DFT results

AgBi2O3F (P21/m) was studied in HSE06 hybrid DFT, where its computed Eg^dir equals 2.88 eV, its computed SOC-corrected band gap equals 2.30 eV and its computed smallest same-k valence-to-conduction gap with SOC equals 2.65 eV.

Within r2SCAN+U, LiFeAlF6 (P42nm) is found to have a local magnetic moment on Fe of 3.48 μB.

FeSeS (P213) was studied in r2SCAN meta-GGA, where its principal component of the electric field gradient at the iron site equals -3.75 ×10²¹ V/m², its quadrupole asymmetry parameter for iron equals 0.00, its principal component of the electric field gradient at the selenium site equals 36.2 ×10²¹ V/m², its quadrupole asymmetry parameter for selenium equals 0.00, its principal component of the electric field gradient at the sulfur site equals 14.1 ×10²¹ V/m² and its quadrupole asymmetry parameter for sulfur equals 0.00.

Within HSE06 hybrid DFT, Tl3RuBr7 (P1) is found to have a computed Eg^dir of 1.44 eV.

Cu2HfBr6 (R-3) was studied in r2SCAN+rVV10, where its DOS effective mass md* of the conduction band equals 2.1 m_e, its effective density of states at the conduction band edge at room temperature equals 7.4e+19 cm^-3, its splitting between the lowest and second-lowest conduction bands equals 0.41 eV, its valence-band hole effective mass equals 1.6 m_e, its hole density-of-states effective mass equals 5.0 m_e and its hole effective density of states (Nv) at room temperature equals 2.8e+20 cm^-3.

Within r2SCAN+rVV10, C6H20FeN14O8 (P-1) is found to have a ⟨V_Bader⟩(Fe) of 9.4 Å³, a ⟨V_Bader⟩(C) of 7.4 Å³, a ⟨V_Bader⟩(O) of 18.3 Å³, a ⟨V_Bader⟩(N) of 13.1 Å³ and a ⟨V_Bader⟩(H) of 2.6 Å³.

Cu3ZrTe4 (P-43m) was studied in r2SCAN+rVV10, where its formation energy equals -0.4 eV/atom.

BaGa3 (P63/mmc) was studied in r2SCAN meta-GGA, where its volume-normalized absorption cross section of a small nanosphere in water (400–700 nm) equals 12 μm²/μm³ and its volume-normalized absorption cross section of a small nanosphere in water (700–1350 nm) equals 4.7 μm²/μm³.

Ag2CuCoF6 (P21/c) was studied in r2SCAN+U, where its magnetization M equals 0.2 μB per atom.

Within r2SCAN meta-GGA, the 155Gd Mössbauer spectrum of GdTl3 (Pm-3m) is found to have a Gd isomer shift relative to the SmPd3 source of 0.61 mm/s and a Gd quadrupole interaction eQV_zz of -0.12 mm/s.

SrAgCu2F8 (I-4) was studied in r2SCAN+U, where its first-neighbor distance r(Cu–F) equals 1.87 Å, its first-neighbor distance r(Ag–F) equals 2.22 Å and its first-neighbor distance r(Sr–F) equals 2.36 Å.

C17H15NO4S (P-1) was studied in HSE06 hybrid DFT, where its computed bandgap energy equals 3.8 eV.